Q: What does DFT (PBEsol) give for MgGaAlS3Te (space group P1)?
A: The elastic Debye temperature is 273.2 K.

Task: estimate the SevenNet-0 (machine-learned potential) result for Ba<sub>3</sub>Sr<sub>4</sub>O<sub>7</sub> (barium strontium oxide) (space group Immm).
Answer: volume 20 Å³/atom